Computed values

Q: What does PBEsol give for La2HfRh4Ge3 (space group P-4m2) (+1% biaxial strain parallel to (100))?
A: The volume is 18.9 Å3/atom.

Task: estimate the LDA result for CuAlGaTe4 (space group P222).
Answer: volume 28.2 Å3/atom

Q: What does r2SCAN+D3(BJ) give for magnesium germanium nitride (MgGeN2) (space group R-3m) (uniaxial strain ε = -0.5% along [1-100])?
A: The volume is 9.3 Å3/atom.

Q: What does r2SCAN give for Sc3Hf2N4 (space group R-3m)?
A: The volume is 12.9 Å3/atom.

Task: estimate the PBEsol result for W4Mo3 (space group R-3m) (-2.4% biaxial strain in the (0001) plane).
Answer: volume 15.2 Å3/atom

Q: What does PBEsol give for In4PAsSb2 (space group Pmm2)?
A: The volume is 30.6 Å3/atom.

Q: What does optB88-vdW give for NbW2Al5 (space group P4/mmm)?
A: The volume is 15.7 Å3/atom.

Q: What does PBEsol give for Na3GaI4 (space group I4/mmm) (uniaxial strain ε = -1.5% along [110])?
A: The volume is 32.8 Å3/atom.

Task: estimate the r2SCAN result for MgY2GaO (space group P4/mmm).
Answer: volume 19.0 Å3/atom

Q: What does PET-OMAD-S (machine-learned potential) give for Mg3MoN3 (space group Cmcm) (-0.8% biaxial strain in the (001) plane) (remark: doubtful: it relaxed to a cell whose proportions differ from the given one's by over 8%)?
A: The volume is 12.0 Å3/atom.

Q: What does PET-OMAD-S (machine-learned potential) give for Al4SSe5 (space group C2/m)?
A: The volume is 20.3 Å3/atom.

Task: estimate the HSE06 result for Mg2Hg3ZnS6 (space group P3m1) (pressurized to 0.5 GPa).
Answer: volume 23.7 Å3/atom

Task: estimate the SevenNet-0 (machine-learned potential) result for FeCo2Ni9 (space group P4/mmm).
Answer: volume 10.9 Å3/atom

Q: What does PBEsol give for In3Al2As5 (space group R3m)?
A: The volume is 26.0 Å3/atom.

Q: What does vdW-DF-cx give for aluminium niobate (AlNbO4) (space group P21212) (+0.5% biaxial strain parallel to (100))?
A: The volume is 10.3 Å3/atom.

Task: estimate the r2SCAN+rVV10 result for Lu2RuIr (space group Fm-3m).
Answer: volume 18.1 Å3/atom